DFT results

Nb5Sn3Ge (P6_3/mcm)
functional: r²SCAN
density: 8.81 g/cm^3
ΔE vs. competing phases: 46 meV/atom
atomisation energy per atom: 5.34 eV per atom
total DOS at the Fermi energy: 0.61 per eV per atom

Cs3TlV2O6F2 (P-3m1)
functional: r²SCAN
density: 4.66 g/cm^3
ΔE vs. competing phases: 8 meV/atom
atomisation energy per atom: 4.79 eV per atom

PaRu3C (Pm-3m)
functional: r²SCAN
density: 12.65 g/cm^3
ΔE vs. competing phases: 113 meV/atom
atomisation energy per atom: 6.88 eV per atom
total DOS at the Fermi energy: 0.54 per eV per atom

tetragonal PdF2
functional: r²SCAN
density: 5.69 g/cm^3
ΔE vs. competing phases: -92 meV/atom
atomisation energy per atom: 3.36 eV per atom
experimental value: density 5.76 g/cm³ (tetragonal, 298 K); PdF2 (phase not stated): cohesive energy 3.46 eV per atom (heats of formation)

TaON (P2_1)
functional: r²SCAN
density: 10.74 g/cm^3
ΔE vs. competing phases: 102 meV/atom
atomisation energy per atom: 7.27 eV per atom

tuite (Ca3(PO4)2)
functional: r2SCAN+rVV10
density: 3.52 g/cm^3
ΔE vs. competing phases: -29 meV/atom
atomisation energy per atom: 6.00 eV per atom
experimental value: density 3.462 g/cm³ (γ (tuite structure), synthetic, directly measured density); Ca3(PO4)2 (phase not stated): cohesive energy 7278 kJ/mol (298.15 K, enthalpy of atomisation at 298 K)

SrCd2Br6 (R-3)
functional: vdW-DF3-opt2
density: 4.72 g/cm^3

Ca3Zr2Nb2N8 (C2)
functional: LDA
density: 5.14 g/cm^3

RbInW2O8 (P-3m1)
functional: r²SCAN
density: 5.10 g/cm^3
ΔE vs. competing phases: 18 meV/atom
atomisation energy per atom: 5.73 eV per atom

rock-salt TiC
functional: PBE
density: 4.89 g/cm^3
ΔE vs. competing phases: -32 meV/atom
atomisation energy per atom: 7.40 eV per atom
total DOS at the Fermi energy: 0.14 per eV per atom
experimental value: density 4.9 g/cm³ (whisker), cohesive energy 7.1 eV per atom (cubic, atomization energy from thermochemical data at 298 K)

ScNi2Ge2Si (I4/mmm)
functional: r²SCAN
density: 6.19 g/cm^3
ΔE vs. competing phases: 45 meV/atom
atomisation energy per atom: 4.86 eV per atom
total DOS at the Fermi energy: 0.46 per eV per atom

Ba2ScNbO6 (P4/mmm)
functional: r²SCAN
density: 6.01 g/cm^3
ΔE vs. competing phases: 58 meV/atom
atomisation energy per atom: 6.51 eV per atom

AlAsO3 (R-3)
functional: r2SCAN+rVV10
density: 4.04 g/cm^3
ΔE vs. competing phases: 0 meV/atom
atomisation energy per atom: 5.39 eV per atom

Cu7Hg2Ga7Cl32 (P1)
functional: r²SCAN
density: 3.21 g/cm^3
ΔE vs. competing phases: 31 meV/atom
atomisation energy per atom: 2.89 eV per atom

Sr2LuSbO6 (C2/m)
functional: r²SCAN
density: 6.86 g/cm^3
ΔE vs. competing phases: -79 meV/atom
atomisation energy per atom: 5.70 eV per atom
experimental value: Sr2LuSbO6 (cubic, Fm-3m): density 6.9 g/cm³

BaAl3 (Cmcm)
functional: r²SCAN
density: 3.46 g/cm^3
ΔE vs. competing phases: 29 meV/atom
atomisation energy per atom: 3.46 eV per atom
total DOS at the Fermi energy: 0.38 per eV per atom